According to r²SCAN+rVV10 on rev-vdW-DF2 geometries, an ordered monolayer of the amine C12H27N (R-NH2 → RNH2*, R = dodecyl) on pristine (0001) facet of Co (remark: not checked against measurements; a small difference, which magnifies errors) has a differential reaction energy per molecule from 3.81 to 4.76 molecules/nm² (negative = favorable) of -1.3 eV and a differential reaction energy per molecule from 4.76 to 5.44 molecules/nm² (negative = favorable) of -1.3 eV.
According to r²SCAN+rVV10 on rev-vdW-DF2 geometries, an ordered monolayer of the alkyne C6H10 (R-C≡CH → RCC* + ½ H2, R = butyl) on pristine (110) facet of Mo (remark: not checked against measurements; a small difference, which magnifies errors) has a differential reaction energy per molecule from 3.58 to 4.09 molecules/nm² (negative = favorable) of -3.0 eV and a differential reaction energy per molecule from 4.09 to 4.77 molecules/nm² (negative = favorable) of -3.8 eV.
According to rev-vdW-DF2, an ordered monolayer of the thiol C12H26S (R-SH → RS* + H*, R = dodecyl, H* on a surface anion) on bare AlN(10-10) (remark: not checked against measurements; a small difference, which magnifies errors) has a differential reaction energy per molecule from 2.59 to 3.24 molecules/nm² (negative = favorable) of -4.0 eV and a differential reaction energy per molecule from 3.24 to 4.32 molecules/nm² (negative = favorable) of -3.7 eV.
At the RPBE//r²SCAN+rVV10 level, an inhibitor layer of thiophene (bound by thiophene → C4H3S* + ½ H2) on clean (111) surface of copper (1.48 nm² of surface per supercell) (remark: r2SCAN+rVV10 missed its lab check on layers' densities and losses) shows a differential adsorption reaction energy per molecule, 0 → 0.7 molecules/nm² (negative = exothermic) of 1.12 eV, a differential adsorption reaction energy per molecule, 0.7 → 1.3 molecules/nm² (negative = exothermic) of 1.03 eV, a differential adsorption reaction energy per molecule, 1.3 → 2 molecules/nm² (negative = exothermic) of 1.14 eV, a differential adsorption reaction energy per molecule, 2 → 2.7 molecules/nm² (negative = exothermic) of 1.13 eV, a differential adsorption reaction energy per molecule, 2.7 → 3.4 molecules/nm² (negative = exothermic) of 1.20 eV and a differential adsorption reaction energy per molecule, 3.4 → 4 molecules/nm² (negative = exothermic) of 1.42 eV.
At the r²SCAN+rVV10 on rev-vdW-DF2 geometries level, an ordered monolayer of the carboxylic acid C5H10O2 (R-COOH → RCOO* + H*, R = butyl, H* on a surface anion) on clean (-111) surface of monoclinic ZrO2 (remark: not checked against measurements; a small difference, which magnifies errors) shows a differential reaction energy per molecule from 2.25 to 4.51 molecules/nm² (negative = favorable) of -1.6 eV.
At the optB88-vdW//r²SCAN+rVV10 level, an inhibitor layer of butanal (bound by butanal → C4H8O*) on non-crystalline Al2O3 with 7.2 surface OH groups per square nanometer (1.11 nm² of surface per supercell) (remark: r2SCAN+rVV10 missed its lab check on layers' densities and losses; one patch of a glass that a learned potential made; the slab has a lower form; this layer may not form) shows a differential adsorption reaction energy per molecule, 0 → 0.9 molecules/nm² (negative = exothermic) of -0.74 eV, a differential adsorption reaction energy per molecule, 0.9 → 1.8 molecules/nm² (negative = exothermic) of -0.91 eV, a differential adsorption reaction energy per molecule, 1.8 → 2.7 molecules/nm² (negative = exothermic) of -0.50 eV, a differential adsorption reaction energy per molecule, 2.7 → 3.6 molecules/nm² (negative = exothermic) of -0.91 eV, a differential adsorption reaction energy per molecule, 3.6 → 4.5 molecules/nm² (negative = exothermic) of -1.15 eV and a differential adsorption reaction energy per molecule, 4.5 → 5.4 molecules/nm² (negative = exothermic) of 0.76 eV.
According to r²SCAN+rVV10, an inhibitor layer of butanoic acid (bound by nPrCOOH + OH* → C4H7O2* + H2O) on non-crystalline HfO2 with 6.7 surface OH groups per square nanometer (1.19 nm² of surface per supercell) (remark: this method missed its lab check on layers' densities and losses; one patch of a glass that a learned potential made) has a differential adsorption reaction energy per molecule, 0 → 0.8 molecules/nm² (negative = exothermic) of -0.64 eV, a differential adsorption reaction energy per molecule, 0.8 → 1.7 molecules/nm² (negative = exothermic) of -0.70 eV, a differential adsorption reaction energy per molecule, 1.7 → 2.5 molecules/nm² (negative = exothermic) of -0.97 eV, a differential adsorption reaction energy per molecule, 2.5 → 3.3 molecules/nm² (negative = exothermic) of -1.17 eV, a differential adsorption reaction energy per molecule, 3.3 → 4.2 molecules/nm² (negative = exothermic) of -0.37 eV and a differential adsorption reaction energy per molecule, 4.2 → 5 molecules/nm² (negative = exothermic) of -0.16 eV.
According to BEEF-vdW on rev-vdW-DF2 geometries, an ordered monolayer of the thiol C12H26S (R-SH → RS* + H*, R = dodecyl, H* on a surface anion) on bare rutile SnO2(110) (remark: not checked against measurements; sensitive to the slab's thickness; a small difference, which magnifies errors) has a differential reaction energy per molecule from 2.33 to 3.11 molecules/nm² (negative = favorable) of -1.8 eV.
According to optB88-vdW//r²SCAN+rVV10, an inhibitor layer of 1-hexyne (bound by BuCCH → C6H9* + ½ H2) on clean (110) surface of tungsten (1.48 nm² of surface per supercell) (remark: r2SCAN+rVV10 missed its lab check on layers' densities and losses) has a differential adsorption reaction energy per molecule, 0 → 0.7 molecules/nm² (negative = exothermic) of -3.69 eV, a differential adsorption reaction energy per molecule, 0.7 → 1.3 molecules/nm² (negative = exothermic) of -3.81 eV, a differential adsorption reaction energy per molecule, 1.3 → 2 molecules/nm² (negative = exothermic) of -3.79 eV, a differential adsorption reaction energy per molecule, 2 → 2.7 molecules/nm² (negative = exothermic) of -4.02 eV, a differential adsorption reaction energy per molecule, 2.7 → 3.4 molecules/nm² (negative = exothermic) of -3.71 eV and a differential adsorption reaction energy per molecule, 3.4 → 4 molecules/nm² (negative = exothermic) of -3.42 eV.
According to optB88-vdW on rev-vdW-DF2 geometries, an ordered monolayer of the phosphonic acid C11H25O3P (R-PO(OH)2 → RPO3H* + H*, R = undecyl, H* on a surface anion) on clean anatase TiO2(101) surface (remark: not checked against measurements; a small difference, which magnifies errors) has a differential reaction energy per molecule from 2.58 to 3.45 molecules/nm² (negative = favorable) of -3.3 eV.
According to r²SCAN+rVV10, an inhibitor layer of butylphosphonic acid (bound by BuPO3H2 + H* → PC4H10O3* + H2) on Si(100)-(2×1), with one H on each dimer atom (1.18 nm² cell) (remark: this method missed its lab check on layers' densities and losses; this layer may not form) has a differential adsorption reaction energy per molecule, 5.1 → 5.9 molecules/nm² (negative = exothermic) of 1.03 eV.
At the r²SCAN+rVV10 level, an inhibitor layer of trichloro(propyl)silane (bound by Si(nPr)Cl3 + H* → SiC3H7Cl2* + HCl) on methylated amorphous SiO2 (a model of SiOCH), with 2.8 Si-CH3 and 1.4 OH per nm² (1.45 nm² cell) (remark: this method missed its lab check on layers' densities and losses; another form might fill its gaps; one patch of a glass that a learned potential made; the slab may have a lower form; this layer may not form) shows a differential adsorption reaction energy per molecule, 0 → 0.7 molecules/nm² (negative = exothermic) of -0.67 eV and a differential adsorption reaction energy per molecule, 0.7 → 1.4 molecules/nm² (negative = exothermic) of 0.66 eV.
According to optB88-vdW//r²SCAN+rVV10, an inhibitor layer of CF3COOH (bound by CF3COOH → C2O2F3* + ½ H2) on bare TiN(100) slab (1.78 nm² of surface per supercell) (remark: r2SCAN+rVV10 missed its lab check on layers' densities and losses) has a differential adsorption reaction energy per molecule, 0 → 0.6 molecules/nm² (negative = exothermic) of -2.65 eV, a differential adsorption reaction energy per molecule, 0.6 → 1.1 molecules/nm² (negative = exothermic) of -2.65 eV, a differential adsorption reaction energy per molecule, 1.1 → 1.7 molecules/nm² (negative = exothermic) of -2.52 eV, a differential adsorption reaction energy per molecule, 1.7 → 2.2 molecules/nm² (negative = exothermic) of -2.67 eV, a differential adsorption reaction energy per molecule, 2.2 → 3.4 molecules/nm² (negative = exothermic) of -2.59 eV and a differential adsorption reaction energy per molecule, 3.4 → 3.9 molecules/nm² (negative = exothermic) of -2.50 eV.
At the rev-vdW-DF2 level, an ordered monolayer of the phosphonic acid C10H6F17O3P (R-PO(OH)2 → RPO3H* + ½ H2, R = 1H,1H,2H,2H-perfluorodecyl) on pristine (111) facet of Ag (remark: not checked against measurements; a small difference, which magnifies errors) shows a differential reaction energy per molecule from 2.32 to 2.78 molecules/nm² (negative = favorable) of -2.0 eV and a differential reaction energy per molecule from 2.78 to 3.47 molecules/nm² (negative = favorable) of -1.8 eV.
According to r²SCAN+rVV10 on rev-vdW-DF2 geometries, an ordered monolayer of the phosphonic acid C6H7O3P (R-PO(OH)2 → RPO3H* + H*, R = phenyl, H* on a surface anion) on clean (001) surface of monoclinic WO3 (remark: not checked against measurements; a small difference, which magnifies errors; at one density or more, protons moved, so the layer isn't quite the equation's product) has a differential reaction energy per molecule from 1.84 to 3.69 molecules/nm² (negative = favorable) of -2.4 eV.
At the optB88-vdW//r²SCAN+rVV10 level, an inhibitor layer of bis(dimethylamino)dimethylsilane (bound by SiMe2(NMe2)2 → SiC6H17N2* + ½ H2) on clean (111) surface of platinum (1.67 nm² of surface per supercell) (remark: r2SCAN+rVV10 missed its lab check on layers' densities and losses; another form might fill its gaps) shows a differential adsorption reaction energy per molecule, 0.6 → 1.2 molecules/nm² (negative = exothermic) of -1.05 eV and a differential adsorption reaction energy per molecule, 1.2 → 1.8 molecules/nm² (negative = exothermic) of -0.52 eV.